reaction MoCp(CO)2(NO)* → MoCp(CO)(NO)* + CO* on Mo(110); r²SCAN+rVV10//rev-vdW-DF2 (remark: the same calculation in rev-vdW-DF2 missed its lab check; it probably has a faster way to split); transition-state energy relative to the adsorbed reactant: 0.54 eV; transition-state energy relative to the gas-phase reactant: -6.23 eV
CH3CH2C(C)(O)CHCC(ads) → CH3CH2C(C)O(ads) + CHCC(ads) on Ru(10-15); optB88-vdW//rev-vdW-DF2 (remark: the same calculation in rev-vdW-DF2 missed its lab check); transition-state energy relative to the adsorbed reactant: 0.87 eV